DFT results

Formula; Space group; Functional; Imaginary part of the dielectric constant due to interband transitions at 3 eV; Imaginary part of the dielectric constant due to interband transitions at 5 eV
Al3Cu4Mg2; Cmce, no. 64; r2SCAN; 13; 4.2